| crystal | symmetry | functional | calculated band gap [eV] |
|---|---|---|---|
| Ba3Ag2Cd2As4 | P-3m1 | PBEsol+D3(BJ) | 0.00 |